As measured, Sm2O3 (B-form, C2/m) has an optical gap of 5.04 eV (film, 298 K, UV absorption edge). With B3LYP, we obtain for Sm2O3 (C2/m) (on the r2SCAN structure) (remark: 4f levels left out) a computed Eg (direct) of 5.80 eV.